DFT results

Bi3Sc5 in No. 62 by DFT (r2SCAN) => minimum scandium–bismuth bond distance d_min 2.93 Å
IrRh2Cr in No. 123 by DFT (r2SCAN) => bare conduction-electron plasma energy E_p 6.78 eV, lowest plasmon frequency 9.39 eV, negative of the ratio of the real to the imaginary part of the permittivity at 633 nm 0.63, solar absorptivity of the opaque material 24 %, T_lum (film thickness 10 nm) 12 %, spectral width of the indefinite-permittivity range 0.00 eV